DFT results

The initial uptake of MoCl5 after the inhibitor pyridine (100 Pa; a layer with a one-molecule gap in each cell wherever it stays) on clean Mo(110) vs. a-Si₃N₄ bearing 4.3 NH₂/nm² and 4.3 NH/nm² (precursor partial pressure 10 Pa) was studied in transition-state theory on r2SCAN+rVV10 (no better than guessing on published processes) (remark: this method missed its lab check on sticking probabilities; first steps on ideal surfaces, not a film's selectivity; one patch of a glass that a learned potential made; the slab has a lower form; this approach missed its lab check on selectivity; uptake on Mo(110) may be too high; uptake on Si3N4 may be too high), where its lg of the substrate-to-substrate uptake rate ratio, Mo(110) divided by Si₃N₄, T = 250 °C equals 0.0, its lg of the substrate-to-substrate uptake rate ratio, Mo(110) divided by Si₃N₄, T = 400 °C equals 0.1 and its lg of the substrate-to-substrate uptake rate ratio, Mo(110) divided by Si₃N₄, T = 550 °C equals 0.5.